Simulation summary

DFT (PBEsol) run on Ti6C5 in C2/m finished: ΔH_f = -0.91 eV per atom
DFT (PBEsol) run on Au1 Bi1 Cr2 O6 in Pmm2 finished: ΔH_f = -1.28 eV per atom
PBE+U run on Cr1 O8 Rb1 Se2 in P-3m1 finished: ΔH_f = -1.54 eV per atom
PW91 run on CdMg3O4 in P3m1 finished: ΔH_f = -2.37 eV per atom
DFT (PBE) run on Fe4 Ge2 Tm1 in P4_2/mnm finished: ΔH_f = -0.30 eV per atom
r2SCAN meta-GGA run on Cd4 Pb1 Se5 in C2/m finished: ΔH_f = -0.67 eV per atom
RPBE run on ZrTi3MoN5 in R3m (remark: doubtful: it includes the strain energy of another functional's geometry) finished: ΔH_f = -1.38 eV per atom
DFT-LDA run on Ba2 O6 Ti1 Zr1 in Fm-3m (remark: doubtful: it includes the strain energy of another functional's geometry) finished: ΔH_f = -3.56 eV per atom
SevenNet-l3i5 (machine-learned potential) run on Ge1 O8 Pb2 Si1 in P3 finished: ΔH_f = -1.31 eV per atom
TPSS run on Hf2 N3 V1 in P-3m1 (remark: doubtful: it includes the strain energy of another functional's geometry) finished: ΔH_f = -1.55 eV per atom
SevenNet-l3i5 (machine-learned potential) run on As2 Pb1 Si1 in R3m (remark: doubtful: it includes the strain energy of another functional's geometry) finished: ΔH_f = 0.03 eV per atom
rev-vdW-DF2 run on Al1 B2 N3 in Amm2 finished: ΔH_f = -1.04 eV per atom